Simulation summary

1. vanadium ruthenium germanide (V4Ru5Ge) in No. 123: r2SCAN absorption cross section per unit volume of a small sphere in water from 400 to 700 nm 7.2 μm²/μm³, absorption cross section per unit volume of a small sphere in water from 700 to 1350 nm 3.9 μm²/μm³
2. Y4Ge2SeS in No. 10: r2SCAN absorption cross section per unit volume of a small sphere in water from 400 to 700 nm 16 μm²/μm³, absorption cross section per unit volume of a small sphere in water from 700 to 1350 nm 6.6 μm²/μm³